| Crystal | Space group | Case | Theory | Result |
|---|---|---|---|---|
| MnF3 | C2/c | (100) surface, ending in half a plane of F over F and Mn | r2SCAN+U | outward displacement of the outermost F atoms relative to the slab centre -0.06 angstrom |
| monoclinic BiTeI (bismuth telluroiodide) | P2₁/m, No. 11 | Sn-for-Bi substitution (Sn_Bi) | HSE06 hybrid DFT | (+/0) thermodynamic transition level above the valence band edge 0.56 eV; (+/0) thermodynamic transition level below the conduction band edge 1.17 eV; (0/-) thermodynamic transition level above the valence band edge 0.71 eV; (0/-) thermodynamic transition level below the conduction band edge 1.02 eV |
| rhombohedral PuS (plutonium monosulfide) | R3̄m, No. 166 | - | r2SCAN meta-GGA | magnetic moment 0.00 Bohr magnetons per atom |
| cubic CaInSrZn | F4̄3m, No. 216 | (100) surface, top layer SrCa, then ZnIn | r2SCAN meta-GGA | electron work function 2.86 eV |
| pyrite-type tin dioxide | - | Li interstitial (Liᵢ) | HSE06 hybrid DFT | (+/0) thermodynamic transition level above the valence band edge 2.57 eV; (+/0) thermodynamic transition level below the conduction band edge 0.00 eV |
| monoclinic Ag₂Ca₆Sr | C2/m, No. 12 | (001) surface, top layer half a layer of Sr, then Ca | r2SCAN meta-GGA | outward displacement of the outermost Sr atoms relative to the slab centre -0.21 angstrom |
| orthorhombic Ni₃O₄ | Cmmm, No. 65 | (111) surface, top layer Ni, then O and, on the other side, top layer O, then O and 2 Ni | r2SCAN+U | surface energy γ̄ (mean of top and bottom surfaces) 1.68 J/m²; empty surface state depth below E_C 0.60 eV; average isotropic surface stress (positive = tensile) 1.7 N/m |
| Lu2MoO6 | I-42m | (101) surface, ending in LuO over O, from the bulk band edges | r2SCAN meta-GGA | ionization potential 7.05 eV |